| Crystal | System | Theory | Remark | Result |
|---|---|---|---|---|
| α-cristobalite SiO$_{2}$ (101) with silanol number α$_{OH}$ = 4.9 nm⁻² (single silanols) | C atom (in C16H41N4Nb; bonded to 2 H, N and C; C-N 1.46 Å, C-C 1.53 Å; one of 5 alike) of reacted Nb(NtBu)(NEt2)3 (turned into C16H41N4Nb (with H2 from the slab, on O)), coverage 0.61 × 10¹⁴ cm⁻² | PBEsol ΔSCF on r²SCAN+rVV10 geometries | not checked against measurements; other products may be lower | core-level C 1s binding-energy shift (relative to C bonded to 2 H, N and C in gaseous Nb(NtBu)(NEt2)3) 0.71 eV |
| amorphous In-Zn oxide (In:Zn = 2:1) | O atom (bonded to 2 In and 1 Zn; 3.09 Å from the defect) at interstitial H (charge +1; as a hydroxyl; nearest metals In at 2.4 Å, In at 2.7 Å, In at 2.8 Å, In at 2.9 Å and In at 3.3 Å) | DFT (r2SCAN) | such values missed their lab check; a learned potential made the glass | oxygen-17 quadrupolar coupling C_Q 5.25 MHz; η (EFG) 0.06 |
| amorphous InGaZnO$_{4}$ cooled from the melt at 270 K/ps | In atom (neighbours O at 2.05, 2.13, 2.14, 2.15 and 2.27 Å; nearest metal Ga at 2.99 Å; 3.97 Å from the defect) at an O vacancy holding one H (charge 0; as H on metal; the missing O was bonded to 2 In and 1 Zn; nearest metals In at 1.8 Å, In at 2.0 Å, In at 2.6 Å, Ga at 3.2 Å and Ga at 3.3 Å) | HSE06 on r²SCAN geometries | not checked against measurements; a learned potential made the glass; this method's Ga and In couplings were 30 to 70% too small in two measured radicals; the isotropic part lacks core polarization; this form is never the stable one in HSE06 | ¹¹⁵In isotropic hyperfine coupling constant 523 MHz; weakest principal hyperfine coupling to the indium-115 nucleus 487 MHz; ¹¹⁵In hyperfine coupling tensor principal component (intermediate in magnitude) 489 MHz; A$_{max}$(¹¹⁵In) (hyperfine principal value of largest magnitude) 593 MHz |
| surface step SiCl$_{3}$OH(ads) → SiCl$_{2}$OH(ads) + Cl(ads) on CsCl-structured RuSi(110) with mixed Ru/Si termination | - | harmonic transition-state theory on optB88-vdW//rev-vdW-DF2 | the same calculation in rev-vdW-DF2 missed its lab check on barriers | log10 of the forward rate constant in s⁻¹ at 200 °C 3.5; log10 of the forward rate constant in s⁻¹ at 300 °C 5.0; log10 of the forward rate constant in s⁻¹ at 400 °C 6.0; base-10 logarithm of the per-site reverse rate constant in s⁻¹ at 300 °C and unit coverages -2.2; log10 of the reaction probability per gas-surface collision at 300 °C -7.3 |
| amorphous In-Zn oxide (In:Zn = 1:2) | Zn atom (neighbours O at 1.88, 2.00 and 2.01 Å; H at 1.65 Å; nearest metal Zn at 2.70 Å; 1.65 Å from the defect) at interstitial H (charge -1; as H on metal; nearest metals Zn at 1.6 Å, In at 1.9 Å, Zn at 2.7 Å, Zn at 2.8 Å and Zn at 2.8 Å) | r²SCAN ΔSCF | not checked against measurements; a learned potential made the glass; the structure isn't a minimum in HSE06; usually not the lowest form at this charge; without the cell's charged background, about 0.2 eV higher per unit of positive charge | Zn 2p core-level shift (CLS) from the mean Zn binding energy in the pristine film 0.29 eV |
| process e⁻ + IrO$_{2}$(OH)$_{2}$ → IrO$_{2}$(OH)⁻ + OH (DEA, gas phase) | - | r²SCAN-D4//ωB97X-D3(BJ) | not checked against measurements | thermodynamic threshold (T = 0 K) -0.18 eV |
| gas-phase dissociative electron attachment e⁻ + W(O)Me → WMe + O⁻ | - | PBE0-D3(BJ)//ωB97X-D3(BJ) | not checked against measurements | thermodynamic threshold (T = 0 K) 5.71 eV |
| non-crystalline Al$_{2}$O$_{3}$ | reaction Al-O + H2O → Al-OH + H-O of one molecule with one Al-O bond, attack on Al bonded to 5 O, cleaving one typical 1.95 Å bond to O that links 3 Al, at 98° and 121° to that bond | r²SCAN+rVV10 | a learned potential made the glass | calculated E$_{g}$ (Γ point, unreacted cell without the molecule) 4.46 eV; calculated supercell band gap at Γ with the unreacted molecule nearby 4.44 eV; calculated gamma-point energy gap of the simulation cell at the TS geometry 4.43 eV; calculated Γ-point band gap of the product supercell 4.45 eV |